Simulation summary

At the r²SCAN level, a Ga atom (bonded to 4 O; 3.51 Å from the defect) at an O vacancy (charge +2; the missing O was bonded to 2 In and 1 Zn; nearest metals In at 1.9 Å, In at 2.3 Å, Zn at 2.4 Å, Ga at 3.4 Å and Ga at 3.5 Å) in amorphous InGaZnO4 (remark: not checked against measurements; a learned potential made the glass; includes a lasting rearrangement of the glass; without the cell's charged background, about 0.2 eV higher per unit of positive charge; with the core hole its sign may differ) shows an initial-state Ga 1s binding-energy shift (relative to its element's mean in the defect-free film) of -0.22 eV and an initial-state Ga 1s binding-energy shift (relative to the same atom without the defect) of 0.04 eV. According to r2SCAN ΔSCF on r2SCAN+rVV10 geometries, a Si atom (in C3H8ClOSi; bonded to O, C and Cl, and to O of the surface) of the adsorbed product of the step O-Si(nPr)Cl2* + H2O → O-Si(nPr)Cl(OH)* + HCl (earlier: Si(nPr)Cl3 binds at O-H and loses Cl as HCl) on α-cristobalite SiO$_2$(101) surface with 4.9 single silanol groups per nm² (adsorbate coverage of 0.61 per nm²) (remark: not checked against measurements; the product may have lower forms) has a core-level Si 2p3/2 binding-energy shift (relative to Si bonded to C and 3 Cl in gaseous Si(nPr)Cl3) of -0.91 eV, an initial-state part of the Si 2p3/2 shift (relative to Si bonded to C and 3 Cl in gaseous Si(nPr)Cl3) of -0.66 eV and a final-state (screening) part of the Si 2p3/2 shift (relative to Si bonded to C and 3 Cl in gaseous Si(nPr)Cl3) of -0.25 eV.